a L10 PtCo(110) slab (#123) (5.6 Å film) was studied in GGA-PBEsol, where its mean nearest-neighbor separation equals 2.593 Å, its z_max − z_min of the slab's atomic positions equals 3.739 Å and its minimum distance between any two atoms equals 2.571 Å.

a SnGeSeTe(11-20) slab (#160) (8.3 Å film) was studied in GGA-PBEsol, where its mean nearest-neighbor separation equals 2.679 Å, its z_max − z_min of the slab's atomic positions equals 6.447 Å and its minimum distance between any two atoms equals 2.585 Å.

Within GGA-PBE, a hcp lanthanum(0001) slab (#194) (9.1 Å film) is found to have a mean nearest-neighbor separation of 3.705 Å, a z_max − z_min of the slab's atomic positions of 5.982 Å and a minimum distance between any two atoms of 3.705 Å.

a Pb3Si5(11-20) slab (#160) (10.7 Å film) was studied in GGA-PBE, where its mean nearest-neighbor separation equals 2.527 Å, its z_max − z_min of the slab's atomic positions equals 9.715 Å and its minimum distance between any two atoms equals 2.283 Å.

Within GGA-PBE, a rocksalt zirconium nitride(110) slab (#225) (16.3 Å film) is found to have a mean nearest-neighbor separation of 2.247 Å, a z_max − z_min of the slab's atomic positions of 14.45 Å and a minimum distance between any two atoms of 2.179 Å.

a CdCs2F4(001) slab (#139) (14.9 Å film) was studied in GGA-PBE, where its mean nearest-neighbor separation equals 2.492 Å, its z_max − z_min of the slab's atomic positions equals 11.90 Å and its minimum distance between any two atoms equals 2.213 Å.

Within GGA-PBE, a CaKCO3F(11-20) slab (#187) (10.3 Å film) is found to have a mean nearest-neighbor separation of 1.782 Å, a z_max − z_min of the slab's atomic positions of 9.727 Å and a minimum distance between any two atoms of 1.266 Å.

a Zn2AuV(110) slab (#123) (5.8 Å film) was studied in GGA-PBEsol, where its mean nearest-neighbor separation equals 2.588 Å, its z_max − z_min of the slab's atomic positions equals 4.269 Å and its minimum distance between any two atoms equals 2.376 Å.

a wurtzite zinc selenide(10-10) slab (10.5 Å film) was studied in GGA-PBE, where its mean nearest-neighbor separation equals 2.426 Å, its z_max − z_min of the slab's atomic positions equals 8.591 Å and its minimum distance between any two atoms equals 2.354 Å.

The (010) surface of AuCu4Al5 (Cm) (4.1 Å film) was studied in r²SCAN, where its mean nearest-neighbor separation equals 2.502 Å, its z_max − z_min of the slab's atomic positions equals 2.434 Å and its minimum distance between any two atoms equals 2.463 Å.

Within GGA-PBEsol, a cubic cadmium sulphide(110) slab (#216) (8.3 Å film) is found to have a mean nearest-neighbor separation of 2.471 Å, a z_max − z_min of the slab's atomic positions of 6.543 Å and a minimum distance between any two atoms of 2.456 Å.

Within GGA-PBEsol, a Cd4SSe3(010) slab (#8) (8.5 Å film) is found to have a mean nearest-neighbor separation of 2.536 Å, a z_max − z_min of the slab's atomic positions of 6.900 Å and a minimum distance between any two atoms of 2.447 Å.

Within GGA-PBE, a RuSeTe(100) slab (#31) (7.9 Å film) is found to have a mean nearest-neighbor separation of 2.459 Å, a z_max − z_min of the slab's atomic positions of 6.132 Å and a minimum distance between any two atoms of 2.351 Å.

an Al2CS(11-20) slab (#160) (13.8 Å film) was studied in GGA-PBE, where its mean nearest-neighbor separation equals 2.026 Å, its z_max − z_min of the slab's atomic positions equals 12.66 Å and its minimum distance between any two atoms equals 1.847 Å.

a titanium orthosilicate(010) slab (#65) (12.7 Å film) was studied in GGA-PBE, where its mean nearest-neighbor separation equals 1.816 Å, its z_max − z_min of the slab's atomic positions equals 12.06 Å and its minimum distance between any two atoms equals 1.704 Å.

Within PBE+D3(BJ), a sheet of Hf2TiSnS8 (P2/m) (2 layers) is found to have a mean nearest-neighbor separation of 2.487 Å, a thickness d from the bottommost to the topmost atom of 8.939 Å and a mean interlayer spacing ⟨d⟩ of 5.780 Å.